Calculated properties

Formula; Symmetry; Method; Electron Frohlich coupling; Electron polaron binding [meV]; Hole Frohlich coupling; Hole polaron binding [meV]; Hole polaron mass [m_e]; Mean longitudinal polar phonon [meV]
COS; R3m; r²SCAN+rVV10 and r²SCAN; 0.905; 47; 1.01; 60; 4.3; 56